Rh2ZnB2 (I4/mmm, #139) / DFT (LDA) / volume per atom 11 A^3/atom
HfZrMoCo (P4mm, #99) / SCAN (remark: doubtful: it includes the strain energy of another functional's geometry) / ΔEf -0.2 eV per atom